YHCl2 [P63/mmc], +1% uniaxial strain along [1-100]
functional: r2SCAN+D3(BJ)
average strain perpendicular to the loading direction: -0.211 %

ordered Pd5AuSe0.5S0.5 [#139], +1% uniaxial strain along [001]
functional: r2SCAN
average strain perpendicular to the loading direction: -0.369 %

Be3Hg3SeTe5 [P3m1], +2% uniaxial strain along [0001]
functional: r2SCAN
average strain perpendicular to the loading direction: -0.585 %

V3Se [I-42m], +3% uniaxial strain along [001]
functional: r2SCAN
average strain perpendicular to the loading direction: -1.004 %

rhombohedral BaBiO3, -2% uniaxial strain along [0001]
functional: HSE06
average strain perpendicular to the loading direction: 0.537 %

Al2CrFe5 [#139], +1.2% uniaxial strain along [001]
functional: PBEsol
average strain perpendicular to the loading direction: -0.453 %

beta-CCuNS [#160], -1.6% uniaxial strain along [11-20]
functional: HSE06
average strain perpendicular to the loading direction: 0.324 %

wurtzite CdS, +1% uniaxial strain along [1-100]
functional: HSE06
average strain perpendicular to the loading direction: -0.354 %

Fe7Sn [#139], -2% uniaxial strain along [001]
functional: PBEsol
average strain perpendicular to the loading direction: 0.820 %

ordered Ta0.5Nb0.5MnNi2 [#123], +0.5% uniaxial strain along [001]
functional: r2SCAN
average strain perpendicular to the loading direction: -0.190 %

S3Sn2Te3Zr [#156], -0.8% uniaxial strain along [11-20]
functional: r2SCAN+rVV10
average strain perpendicular to the loading direction: 0.237 %

MgCd5ZnTe7 [R3m], +1% uniaxial strain along [11-20]
functional: r2SCAN
average strain perpendicular to the loading direction: -0.334 %

ordered In0.25Ga0.75Sb0.5As0.5 [#156], +2.4% uniaxial strain along [1-100]
functional: r2SCAN
average strain perpendicular to the loading direction: -0.543 %

AlLaS3 [#167], +1.5% uniaxial strain along [1-100]
functional: HSE06
average strain perpendicular to the loading direction: -0.423 %

GaPd5Zr [#123], +2% uniaxial strain along [001]
functional: r2SCAN
average strain perpendicular to the loading direction: -0.732 %

2H-Te2W, +1.5% uniaxial strain along [11-20]
functional: r2SCAN+rVV10
average strain perpendicular to the loading direction: -0.290 %

ordered Ga0.2Al0.8As [#119], +2% uniaxial strain along [110]
functional: HSE06
average strain perpendicular to the loading direction: -0.605 %

In3Pt2 [#164], -2% uniaxial strain along [11-20]
functional: r2SCAN
average strain perpendicular to the loading direction: 0.751 %

C6H11NO2 [#2], +0.5% uniaxial strain along [010]
functional: r2SCAN+D3(BJ)
remark: doubtful: a label or description may not fit the structure that was computed
average strain perpendicular to the loading direction: -0.135 %

AsBaCdF [#129], +0.75% uniaxial strain along [001]
functional: PBEsol
average strain perpendicular to the loading direction: -0.200 %

CHfN3Ti3 [#123], +4.5% uniaxial strain along [110]
functional: r2SCAN
average strain perpendicular to the loading direction: -0.986 %